First-principles data

r²SCAN+rVV10 gives Ta₂NiSe₄ (P3m1) a magnetization M of 0.00 μB per atom. r2SCAN gives V₂CoS₄ (C2/m) a magnetization M of 0.14 μB per atom. r²SCAN+rVV10 predicts that TaKI₃Cl₃ (R3m) has a magnetization M of 0.00 μB per atom. r²SCAN+rVV10 predicts that Au4I3Br (Cm) has a magnetization M of 0.00 μB per atom. HSE06 gives BaCdC₂O₆ (R3̄c) a magnetization M of 0.00 μB per atom. r²SCAN+rVV10 gives MnSrO₂ (P3₁21) a magnetization M of 0.00 μB per atom. r2SCAN predicts that barium carbonate (P6₃mc) has a magnetization M of 0.00 μB per atom. PBE gives TaNCl₂ (Imm2) a magnetization M of 0.00 μB per atom. r2SCAN gives VTlRb₂O₄ (Imm2) a magnetization M of 0.00 μB per atom. r2SCAN gives MgSrC₄ (P4₂/nnm) a magnetization M of 0.00 μB per atom. PBE gives Al₅Ni₂Ce (Immm) a magnetization M of 0.00 μB per atom. PBE+U gives iron trichloride (R3̄) a magnetization M of 0.00 μB per atom. r²SCAN+U predicts that Co₂Si₅O₁₂ (I222) has a magnetization M of 0.00 μB per atom. HSE06 predicts that strontium carbonate (R32) has a magnetization M of 0.00 μB per atom. r2SCAN predicts that RhFeSi (Pnma) has a magnetization M of 0.00 μB per atom. r²SCAN+D4 gives Ag2HgS2 (C2/m) a magnetization M of 0.00 μB per atom. r2SCAN predicts that Rh₁₂Fe₃Ce (I4/mmm) has a magnetization M of 0.78 μB per atom. r²SCAN+U gives MgLa₂O₄ (I4/m) a magnetization M of 0.00 μB per atom. r2SCAN gives Cs2RbHfF7 (P4/mbm) a magnetization M of 0.00 μB per atom. r2SCAN gives Al₃NaP₂S₂ (P4̄m2) a magnetization M of 0.00 μB per atom. HSE06 gives ReSrO₃ (Pm3̄m) a magnetization M of 0.00 μB per atom. r2SCAN predicts that CuSrN (P6̄m2) has a magnetization M of 0.00 μB per atom. r²SCAN+rVV10 gives LuBN₂ (R3̄c) a magnetization M of 0.00 μB per atom. r²SCAN+rVV10 predicts that LuPb₂SbO₆ (C2) has a magnetization M of 0.00 μB per atom.